Computed values

Within r²SCAN+rVV10, monoclinic Pr3 Sb1 Se3 in No. 5 is found to have a density of 6.83 g/cm³ and an energy above competing phases of 20 meV/atom.
tetragonal Os1 Ti2 in No. 139 was studied in r2SCAN meta-GGA, where its density equals 10.33 g/cm³, its energy above competing phases equals 44 meV/atom, its cohesive energy equals 6.36 eV/atom and its states at Fermi level equals 1.04 per eV per atom.